Simulation summary

Task: estimate the DFT-r2SCAN result for a neutral In-site vacancy ($\mathrm{V_{In}}$) in lithium indium diselenide (LiInSe$_2$) (Pna2$_1$) (32-atom simulation cell).
Answer: total magnetization of the cell 1 Bohr magnetons and largest local spin magnetic moment μ$_{spin}$ 0.273 Bohr magnetons

Task: estimate the DFT-PBE result for a neutral S-site vacancy ($\mathrm{V_{S}}$) (site 4 of 4) in ordered Hf$_{0.5}$Ti$_{0.5}$S$_2$ (Pc) (24-atom simulation cell).
Answer: total magnetization of the cell 2 Bohr magnetons and largest local spin magnetic moment μ$_{spin}$ 0.518 Bohr magnetons

Q: What does DFT-HSE06 give for Fe substituting for Mo in 2H-MoS2 (P63/mmc) (1 in 8)?
A: The total magnetization of the cell is 2 Bohr magnetons and the largest local spin magnetic moment μ$_{spin}$ is 3.149 Bohr magnetons.

Task: estimate the DFT-PBEsol result for a neutral Zn-site vacancy ($\mathrm{V_{Zn}}$) (site 1 of 4) in ordered Mg$_{0.2}$Zn$_{0.8}$O (R3m) (30-atom simulation cell) (remark: doubtful: the moment doesn't fit the electron count, so bands are partly filled on this k-mesh).
Answer: total magnetization of the cell 1.838 Bohr magnetons and largest local spin magnetic moment μ$_{spin}$ 0.305 Bohr magnetons

Q: What does DFT-r2SCAN give for a neutral Na-site vacancy ($\mathrm{V_{Na}}$) in O3-sodium cobalt oxide (28-atom simulation cell)?
A: The total magnetization of the cell is 1 Bohr magnetons and the largest local spin magnetic moment μ$_{spin}$ is 0.122 Bohr magnetons.

Task: estimate the DFT-PBEsol result for a Sn dopant on an Al site ($\mathrm{Sn_{Al}}$) in wurtzite aluminum arsenide (P6$_3$mc) (1 out of 24) (remark: doubtful).
Answer: total magnetization of the cell 0.214 Bohr magnetons and largest local spin magnetic moment μ$_{spin}$ 0.023 Bohr magnetons

Task: estimate the DFT (LDA) result for a neutral Ni-on-P antisite defect in NiPO₃ (C2/m) (30-atom simulation cell) (remark: not the ground state; doubtful: the moment doesn't fit the electron count, so bands are partly filled on this k-mesh).
Answer: total magnetization of the cell 10.13 Bohr magnetons and largest local spin magnetic moment μ$_{spin}$ 1.306 Bohr magnetons

Q: What does DFT (LDA) give for a neutral H interstitial in ScGaAl2O6 (R3) (40-atom cell)?
A: The total magnetization of the cell is 1 Bohr magnetons and the largest local spin magnetic moment μ$_{spin}$ is 0.289 Bohr magnetons.